First-principles data

r2SCAN+rVV10 run on amorphous Bi43Pb37Ba20 oxide (remark: a learned potential made the glass) finished: mass per unit volume = 7.464 g/cm^3, Young's modulus = 29.8 GPa, average cation coordination number = 4.47, mean bond distance = 2.372 Å, ΔE_form = -1.55 eV atom⁻¹
r2SCAN+rVV10 run on a-Si-Al-Ca-O-N (cation ratio Si:Al:Ca = 46:30:24, N/(N+O) = 0.3) (remark: a learned potential made the glass) finished: mass per unit volume = 2.883 g/cm^3, Young's modulus = 120 GPa, average cation coordination number = 4.62, mean bond distance = 1.968 Å, ΔE_form = -2.56 eV atom⁻¹
r2SCAN+rVV10 run on a-HfLuOx (Hf:Lu = 58:42) (remark: a learned potential made the glass) finished: mass per unit volume = 9.455 g/cm^3, Young's modulus = 142 GPa, average cation coordination number = 6.32, mean bond distance = 2.163 Å, ΔE_form = -3.76 eV atom⁻¹
r2SCAN+rVV10 run on a-As–Sb–Te (20 at.% As, 41 at.% Sb and 39 at.% Te) (remark: a learned potential made the glass) finished: mass per unit volume = 5.823 g/cm^3, Young's modulus = 22.8 GPa, mean coordination = 2.77, mean bond distance = 2.806 Å, ΔE_form = 0.0535 eV atom⁻¹
r2SCAN+rVV10 run on a-As–S (23 at.% As and 77 at.% S) (remark: a learned potential made the glass) finished: mass per unit volume = 2.613 g/cm^3, Young's modulus = 12.3 GPa, mean coordination = 2.23, mean bond distance = 2.196 Å, ΔE_form = 0.00620 eV atom⁻¹
r2SCAN+rVV10 run on a-SiTeS (atomic ratio Si:Te:S = 10:50:40) (remark: a learned potential made the glass) finished: mass per unit volume = 4.196 g/cm^3, Young's modulus = 16.9 GPa, mean coordination = 2.32, mean bond distance = 2.466 Å, ΔE_form = -0.100 eV atom⁻¹
r2SCAN+rVV10 run on a-Ge–As–Te–S (18 at.% Ge, 5 at.% As, 40 at.% Te and 37 at.% S) (remark: a learned potential made the glass) finished: mass per unit volume = 4.240 g/cm^3, Young's modulus = 17.5 GPa, mean coordination = 2.44, mean bond distance = 2.444 Å, ΔE_form = -0.0914 eV atom⁻¹
a learned potential run on a-Ga–As–Sb–Se (11.5 at.% Ga, 24 at.% As, 22 at.% Sb and 42.5 at.% Se) finished: density (d) = 5.080 g/cm^3, total atomic number density = 35.43 atoms/nm³, mean coordination number ⟨r⟩ = 2.934
r2SCAN+rVV10 run on a-Si-Ca-Ba-O-N (cation ratio Si:Ca:Ba = 67:19:14, N/(N+O) = 0.58) (remark: a learned potential made the glass) finished: mass per unit volume = 3.395 g/cm^3, Young's modulus = 109 GPa, average cation coordination number = 4.84, mean bond distance = 2.127 Å, ΔE_form = -2.01 eV atom⁻¹
r2SCAN+rVV10 run on a-SiYOx (Si:Y = 67:33) (remark: a learned potential made the glass) finished: mass per unit volume = 3.386 g/cm^3, Young's modulus = 84.4 GPa, average cation coordination number = 4.79, mean bond distance = 1.929 Å, ΔE_form = -3.25 eV atom⁻¹
r2SCAN+rVV10 run on a-Ge–As–Sb–Te (20 at.% Ge, 30 at.% As, 18 at.% Sb and 32 at.% Te) (remark: a learned potential made the glass) finished: mass per unit volume = 5.463 g/cm^3, Young's modulus = 26.9 GPa, mean coordination = 2.97, mean bond distance = 2.658 Å, ΔE_form = 0.0765 eV atom⁻¹
r2SCAN+rVV10 run on amorphous Si56Al22Zr22 oxynitride with 22% N (remark: a learned potential made the glass) finished: mass per unit volume = 3.387 g/cm^3, Young's modulus = 118 GPa, average cation coordination number = 4.52, mean bond distance = 1.845 Å, ΔE_form = -2.68 eV atom⁻¹
r2SCAN+rVV10 run on amorphous La60Zr40 oxynitride with 5% N (remark: a learned potential made the glass) finished: mass per unit volume = 5.906 g/cm^3, Young's modulus = 93.0 GPa, average cation coordination number = 6.36, mean bond distance = 2.347 Å, ΔE_form = -3.58 eV atom⁻¹
r2SCAN+rVV10 run on amorphous Ge26Se52S22 (remark: a learned potential made the glass) finished: mass per unit volume = 3.666 g/cm^3, Young's modulus = 12.9 GPa, mean coordination = 2.52, mean bond distance = 2.326 Å, ΔE_form = -0.167 eV atom⁻¹
r2SCAN+rVV10 run on a-Hf-Si-O-N (cation ratio Hf:Si = 88:12, N/(N+O) = 0.5) (remark: a learned potential made the glass) finished: mass per unit volume = 9.506 g/cm^3, Young's modulus = 170 GPa, average cation coordination number = 5.76, mean bond distance = 2.106 Å, ΔE_form = -2.61 eV atom⁻¹
r2SCAN+rVV10 run on a-Ag–Te–Se (6 at.% Ag, 44 at.% Te and 50 at.% Se) (remark: a learned potential made the glass) finished: mass per unit volume = 5.472 g/cm^3, Young's modulus = 20.0 GPa, mean coordination = 2.51, mean bond distance = 2.654 Å, ΔE_form = 0.0884 eV atom⁻¹
r2SCAN+rVV10 run on amorphous Al63Si32Ti5 oxide (remark: a learned potential made the glass) finished: mass per unit volume = 2.843 g/cm^3, Young's modulus = 107 GPa, average cation coordination number = 4.36, mean bond distance = 1.756 Å, ΔE_form = -3.09 eV atom⁻¹
r2SCAN+rVV10 run on amorphous titanium germanium oxide (Ge/(Ti+Ge) = 0.49) (remark: a learned potential made the glass) finished: mass per unit volume = 3.955 g/cm^3, Young's modulus = 78.8 GPa, average cation coordination number = 4.76, mean bond distance = 1.838 Å, ΔE_form = -2.50 eV atom⁻¹
r2SCAN+rVV10 run on a-ZrBiTiOx (Zr:Bi:Ti = 50:36:14) (remark: a learned potential made the glass) finished: mass per unit volume = 6.589 g/cm^3, Young's modulus = 93.8 GPa, average cation coordination number = 5.92, mean bond distance = 2.160 Å, ΔE_form = -2.86 eV atom⁻¹
r2SCAN+rVV10 run on amorphous Si52Y35Al13 oxide (remark: a learned potential made the glass) finished: mass per unit volume = 3.584 g/cm^3, Young's modulus = 89.3 GPa, average cation coordination number = 4.96, mean bond distance = 1.974 Å, ΔE_form = -3.32 eV atom⁻¹
r2SCAN+rVV10 run on a-Hf-La-O-N (cation ratio Hf:La = 71:29, N/(N+O) = 0.13) (remark: a learned potential made the glass) finished: mass per unit volume = 8.474 g/cm^3, Young's modulus = 123 GPa, average cation coordination number = 6.34, mean bond distance = 2.239 Å, ΔE_form = -3.46 eV atom⁻¹
DFT (r2SCAN) run on Mg–Ca amorphous alloy (69 at.% Mg and 31 at.% Ca) (remark: a learned potential made the glass) finished: mass per unit volume = 1.696 g/cm^3, mean coordination = 12.4, mean bond distance = 3.424 Å, ΔE_form = -0.00157 eV atom⁻¹
DFT (r2SCAN) run on W–Ir–Pt amorphous alloy (53 at.% W, 40 at.% Ir and 7 at.% Pt) (remark: a learned potential made the glass) finished: mass per unit volume = 19.85 g/cm^3, mean coordination = 12.1, mean bond distance = 2.797 Å, ΔE_form = 0.0537 eV atom⁻¹
r2SCAN+rVV10 run on a-Ge–As–Te–S (37 at.% Ge, 22 at.% As, 30 at.% Te and 11 at.% S) (remark: a learned potential made the glass) finished: mass per unit volume = 4.991 g/cm^3, Young's modulus = 30.6 GPa, mean coordination = 2.96, mean bond distance = 2.539 Å, ΔE_form = 0.0262 eV atom⁻¹